Simulation summary

| crystal | symmetry | method | magnetic moment [μB/atom] |
|---|---|---|---|
| Sn3Sr7O2 | #65 | r²SCAN | 0.00 |
| Ti4Cr2Ba2O13 | #12 | r2SCAN+U | 0.00 |